Simulation summary

Crystal & Symmetry & Case & experimental value & Functional & Result \\
\hline
Pb1 S2 Zn1 & Pmn2$_{1}$ & - & - & SCAN & calculated direct band gap 2.302 eV \\
Al2 Ga2 S7 Sr2 Te1 & Cm & [100] axis strained uniaxially by -1.2% & - & r2SCAN & calculated direct band gap 3.175 eV \\
Al2 Ga1 N4 Sc1 & Pmm2 & - & - & PBEsol & calculated direct band gap 2.618 eV \\
M'-LuTaO$_{4}$ & P2/c & - & - & TASK & calculated direct band gap 5.537 eV \\
Ag1 Ga1 O8 Se2 & C2/m & (001) biaxial strain, ε = -3% & - & HSEsol & calculated direct band gap 3.579 eV \\
orthorhombic ZnGeN2 & Pna21 & +0.75% biaxial strain in the (001) plane & unstrained ZnGeN2 (orthorhombic, Pna21): band gap 3.3 eV & PBEsol & calculated direct band gap 1.785 eV \\
tetragonal chalcocite (Cu$_{2}$S) & - & - & Cu2S (γ (chalcocite), P21/c): smallest direct gap 1.83 eV (film, 300 K, transmission and reflection) & r2SCAN50 & calculated direct band gap 4.410 eV \\
Ga1 In3 S2 Se2 & R3m & [11$\bar{2}$0] axis strained uniaxially by +1.5% & - & HSE06+D3(BJ) & calculated direct band gap 1.382 eV; strain energy 1.299 meV atom⁻¹; applied uniaxial stress (σ > 0 for tension) 1.076 GPa \\
ordered CdBr$_{1.5}$Cl$_{1.5}$ & C2 & - & - & PBEsol & calculated direct band gap 2.670 eV \\
K2TlCl3 & Immm & +1.5% biaxial strain in the (100) plane, other dimensions held & - & DSH & calculated direct band gap 6.704 eV \\
CuAg2C3N3S3 & Cm & +2.4% biaxial strain in the (001) plane & - & BEEF-vdW & calculated direct band gap 2.297 eV \\
Na1 P1 Se2 & R$\bar{3}$m & constrained to the NaAsSe$_{2}$ lattice & - & HSE06 & calculated direct band gap 1.552 eV \\
Ba1 Br6 Ca2 & P$\bar{3}$1m & +2.4% uniaxial deformation along [0001], cell otherwise fixed & - & HSE06 & calculated direct band gap 5.890 eV; strain energy 1.539 meV atom⁻¹; applied uniaxial stress (σ > 0 for tension) 0.541 GPa \\
Mg1 Rb1 Sb1 & P4/nmm & P = 1 GPa & - & LDA & calculated direct band gap 1.092 eV \\
ordered SiS$_{0.5}$Te$_{1.5}$ & Cm & - & - & SCAN+rVV10 & calculated direct band gap 0.977 eV \\
As1 In6 P3 Sb2 & P3m1 & [1$\bar{1}$00] axis strained uniaxially by -1.5% & - & HISS & calculated direct band gap 0.296 eV \\
Pt2 S4 Se2 Sn1 & P3m1 & [1$\bar{1}$00] axis strained uniaxially by -3% & - & DD-PBE0 & calculated direct band gap 1.371 eV \\
InGa6P7 & Imm2 & +1.6% biaxial strain in the (001) plane & - & HSE06 & calculated direct band gap 2.148 eV \\
Bi1 In2 S2 Sb1 & Cm & [010] axis strained uniaxially by -2% & - & HSE06+D3(BJ) & calculated direct band gap 1.266 eV; strain energy 1.508 meV atom⁻¹; applied uniaxial stress (σ > 0 for tension) -0.931 GPa \\
Hf1 O4 Sr2 & Pbam & - & - & GW (G0W0@PBEsol) & calculated direct band gap 4.977 eV \\
Ge1 S2 Se2 Sn1 & Cm & - & - & r2SCAN+D3(BJ) & calculated direct band gap 0.906 eV \\
Bi1 O1 S2 Sb1 & P4/nmm & +3% (001) biaxial strain, out-of-plane dimension fixed & - & HSE06+D3(BJ) & calculated direct band gap 0.701 eV \\
ordered Mg$_{0.75}$Cd$_{0.25}$O & Pmmm & - & - & r2SCAN & calculated direct band gap 3.429 eV \\
F2 Sr2 Te1 & I4/mmm & - & - & LDA & calculated direct band gap 2.493 eV \\